Within PBE, O3-NaScO2 (R-3m) (+1.5% biaxial strain in the (0001) plane) is found to have an energy relative to the unstrained cell of 4.813 meV/atom and a mean in-plane stress, positive in tension of 4.413 GPa.

tetragonal RuIn₃ (P4₂/mnm, no. 136) (under biaxial strain of +3.6% in the (001) plane, other dimensions fixed) was studied in PBEsol, where its energy relative to the unstrained cell equals 34.44 meV/atom and its mean in-plane stress, positive in tension equals 6.982 GPa.

orthorhombic ordered NiSi₀.₂₅Ge₀.₇₅ (Pmn2₁, no. 31) (+1.5% [001] uniaxial strain) was studied in r2SCAN (remark: doubtful), where its energy relative to the unstrained cell equals 0.961 meV/atom.

Within MACE-MPA-0 (machine-learned potential), rhombohedral LiAgF₂ (R3̄m, no. 166) (-2% [11̄00] uniaxial strain) is found to have an energy relative to the unstrained cell of 1.281 meV/atom and a uniaxial stress, positive in tension of -1.646 GPa.